We ran r2SCAN on tetragonal Ti2Ru2CoCuAl2 (P-4m2) (P-4m2 site ordering, fraction of unlike pairs = 67%) and found that its volume per atom is 13.3 Å³ per atom.
When hexagonal Pd2Ge (P6_3/mmc) is calculated with PBEsol, the volume per atom is 14.6 Å³ per atom.
When cubic TaCoGe (F-43m) is calculated with PBEsol, the volume per atom is 15.0 Å³ per atom.
We ran PBEsol on tetragonal Ti5Mo2 (I4/mmm) and found that its volume per atom is 16.2 Å³ per atom.